Computed values

compound; case; method; final-state length of the newly formed Si–C bond [Å]
Cl-terminated Si(100)-(2×1) (one Cl per dimer atom); etch step (*Si)2(*SiCl)SiCl + CF3(g) → (*Si)2SiCl(CF3) + *SiCl• (CF3• breaking the Si-Si dimer bond), 1.18 nm² supercell; r²SCAN+rVV10; 1.98